{"formula": "amorphous Al2O3 between Mo(110) electrodes with 6.2 more O per nm²", "case": "Al atom (bonded to 4 O at 1.78 to 1.90 Å and 1 Mo at 3.14 Å; 2.2 Å from the defect's centre; 2.4 Å into the amorphous Al2O3 from the electrode's outer plane) at an O vacancy (1.2 Å outside the electrode's outer plane) in a stack", "xc": "PBEsol ΔSCF on r2SCAN geometries", "remark": "atoms' shifts narrowly missed their lab check; one small model of the interface; the stack has a lower, rebuilt form; the shift's zero is unsure by a few tenths of an eV; the frozen core made Al's shifts 12% off in test molecules", "ΔBE(Al 2p) vs. the defect-free a-Al2O3 average at 3–5.5 Å from the metal [eV]": -1.04, "frozen-orbital (initial-state) contribution to the Al 2p BE shift relative to the mean line of defect-free amorphous Al2O3 at 3–5.5 Å from the metal [eV]": -0.20, "final-state binding-energy shift ΔE_final of Al 2p w.r.t. the site average in pristine a-Al2O3 at a distance of 3 to 5.5 Å from the metal [eV]": -0.84}
{"formula": "a-Al2O3 on a-InGa3Zn2O8", "case": "Al atom (bonded to 5 O at 1.80 to 1.90 Å; bonded to the added O; 2.7 Å into the amorphous Al2O3 from the interface) at interstitial O (charge -2; 2.8 Å into the amorphous Al2O3 from the interface) in a stack", "xc": "r2SCAN ΔSCF on HSE06 geometries", "remark": "atoms' shifts narrowly missed their lab check; one small model of the interface; includes a wider rearrangement of the stack; the frozen core made Al's shifts 12% off in test molecules", "Al 2p binding energy shift with respect to the same atom without the defect [eV]": -1.50}
{"formula": "a-HfO2 on a-Al2O3", "case": "Al atom (bonded to 5 O at 1.84 to 1.93 Å; 4.0 Å from the defect's centre; 5.0 Å into the amorphous Al2O3 from the other interface) at interstitial H (charge +1; 4.9 Å into the amorphous Al2O3 from the interface) in a stack", "xc": "PBEsol ΔSCF on HSE06 geometries", "remark": "atoms' shifts narrowly missed their lab check; one small model of the interface; the frozen core made Al's shifts 12% off in test molecules", "ΔEB(Al 2p) referenced to the average line position inside the a-Al2O3 layer without the defect [eV]": 0.51, "initial-state Al 2p CLS vs. the mean line of the defect-free a-Al2O3 interior [eV]": 0.56, "core-hole relaxation contribution to the Al 2p chemical shift vs. the defect-free a-Al2O3 interior average [eV]": -0.05}